{"compound": "Ga5BP6", "space_group": "Pmm2", "method": "GFN1-xTB (tight binding)", "Hill shear modulus [GPa]": 40.15, "E_VRH [GPa]": 102.7, "isotropic Poisson ratio (VRH)": 0.279, "Vickers hardness predicted by an empirical model [GPa]": 6.062, "speed of sound (longitudinal, polycrystalline) [km/s]": 5.982, "polycrystalline transverse sound velocity [km/s]": 3.314}
{"compound": "KNaSbH", "space_group": "P3m1", "method": "r²SCAN", "electron band mass [m_e]": 0.29}